Q: What does r2SCAN+rVV10 give for HBr adsorbed on hydroxylated tetragonal SrTiO3(001), SrO-ended, with 3.3 OH that bridge two Sr and 3.3 lattice OH per nm² (coverage 0.83 per nm², intact) (remark: the real surface's reconstruction is left out; the surface is metastable, as it has a lower form; at best metastable, as a reacted form is lower in r2SCAN+rVV10)?
A: The shortest bond from adsorbate Br to surface Sr is 3.51 angstrom and the largest Δd(Br-H) on adsorption is 0.014 angstrom.